Calculated properties

Calculations on K2CuGaP2 in Pmma with r2SCAN+rVV10 yield a density of 3.26 g/cm³, an energy above competing phases of 7 meV/atom and a cohesive energy of 3.18 eV/atom.
With r2SCAN+rVV10, we obtain for Cs3VS4 in I-43m a density of 3.45 g/cm³, an energy above competing phases of 82 meV/atom and a cohesive energy of 3.82 eV/atom.
With r2SCAN+rVV10, we obtain for tetragonal RbCdIn7 in P4/mmm a density of 6.56 g/cm³, an energy above competing phases of 75 meV/atom, a cohesive energy of 2.37 eV/atom and a states at Fermi level of 0.45 per eV per atom.
Calculations on cubic Y3GaC in Pm-3m with r2SCAN+rVV10 yield a density of 5.10 g/cm³, an energy above competing phases of 8 meV/atom, a cohesive energy of 5.37 eV/atom and a states at Fermi level of 0.07 per eV per atom.
With r2SCAN+rVV10, we obtain for orthorhombic ThSiH in Cmcm a density of 8.74 g/cm³, a cohesive energy of 5.22 eV/atom and a states at Fermi level of 0.425 per eV per atom.
Calculations on anatase-type tin(IV) oxide in I41/amd with r2SCAN+rVV10 yield a density of 6.18 g/cm³, an energy above competing phases of 103 meV/atom and a cohesive energy of 4.90 eV/atom. In experiments on SnO2 (P42/mnm), the density is 7 g/cm³ (288 to 298 K). In experiments on SnO2 (tetragonal, P42/mnm), the cohesive energy is 4.77 eV per atom (atomization enthalpy at 298 K, thermochemical cycle).
Calculations on monoclinic Cs2BaHg2F4 in C2/m with r2SCAN+rVV10 yield a density of 6.01 g/cm³, an energy above competing phases of 175 meV/atom and a cohesive energy of 3.49 eV/atom.
Calculations on rhombohedral ScInSb2O6 in R3 with r2SCAN+rVV10 yield a density of 5.07 g/cm³, an energy above competing phases of 61 meV/atom and a cohesive energy of 5.08 eV/atom.
Calculations on HAsO2 in Pca21 with r2SCAN+D4 yield a density of 3.28 g/cm³ and an energy above competing phases of 42 meV/atom.
Calculations on trigonal LaNi5H4 in P3m1 with DFT-r2SCAN yield a density of 7.55 g/cm³, an energy above competing phases of 145 meV/atom, a cohesive energy of 3.84 eV/atom and a states at Fermi level of 0.42 per eV per atom.
Calculations on normal spinel dimagnesium titanate in Fd-3m with DFT-r2SCAN yield a density of 3.62 g/cm³, an energy above competing phases of 0 meV/atom and a cohesive energy of 5.95 eV/atom. As measured, it has a density of 3.53 g/cm³ (298 K).
With r2SCAN+rVV10, we obtain for trigonal Mg3Al6Pb2C5 in P-3m1 a density of 5.10 g/cm³, an energy above competing phases of 36 meV/atom, a cohesive energy of 4.70 eV/atom and a states at Fermi level of 0.09 per eV per atom.
With DFT-PBEsol, we obtain for tetragonal TiPd3 in I4/mmm a density of 10.52 g/cm³ and a states at Fermi level of 0.27 per eV per atom.
Calculations on KNaTa2O5F2 in Ima2 with DFT-r2SCAN yield a density of 6.03 g/cm³ and a cohesive energy of 6.16 eV/atom.
Calculations on ThZrSb2Te2 in Imm2 with r2SCAN+D4 yield a density of 7.84 g/cm³, an energy above competing phases of 79 meV/atom and a states at Fermi level of 0.25 per eV per atom.
With DFT-r2SCAN, we obtain for monoclinic Rb2BaCeO4 in C2/m a density of 5.33 g/cm³, an energy above competing phases of -13 meV/atom and a cohesive energy of 4.98 eV/atom.
Calculations on ReAlSi in P4/nmm with r2SCAN+rVV10 yield a density of 9.94 g/cm³, an energy above competing phases of -130 meV/atom and a cohesive energy of 6.04 eV/atom.
With vdW-DF-cx, we obtain for hexagonal NbSb2S2 in P-6m2 a density of 5.81 g/cm³, an energy above competing phases of 75 meV/atom and a states at Fermi level of 0.63 per eV per atom.
With DFT-r2SCAN, we obtain for millerite (nickel sulphide) in R3m a density of 5.43 g/cm³, an energy above competing phases of 32 meV/atom, a cohesive energy of 4.26 eV/atom and a states at Fermi level of 0.38 per eV per atom. When it is measured, the density is 5.3 g/cm³ (millerite) and the cohesive energy is 4.12 eV per atom (millerite).
Calculations on Th2Tc3Ga in Cmcm with DFT-r2SCAN yield a density of 11.76 g/cm³, an energy above competing phases of 22 meV/atom, a cohesive energy of 5.85 eV/atom and a states at Fermi level of 0.92 per eV per atom.
With DFT-r2SCAN, we obtain for monoclinic Dy5S7 in C2/m a density of 6.32 g/cm³, an energy above competing phases of -1 meV/atom and a states at Fermi level of 0.11 per eV per atom. Experiment gives Dy5S7 (C2/m) a density of 6.35 g/cm³.
Calculations on monoclinic Pb2SnF6 in P21/m with r2SCAN+rVV10 yield a density of 7.30 g/cm³, an energy above competing phases of 24 meV/atom and a cohesive energy of 4.19 eV/atom.
Calculations on Pb2InS2Cl in P3m1 with r2SCAN+rVV10 yield a density of 6.22 g/cm³, an energy above competing phases of 79 meV/atom and a cohesive energy of 3.47 eV/atom.
With r2SCAN+rVV10, we obtain for tetragonal BaCd3O4 in I-42m a density of 6.93 g/cm³, an energy above competing phases of 109 meV/atom and a cohesive energy of 3.81 eV/atom.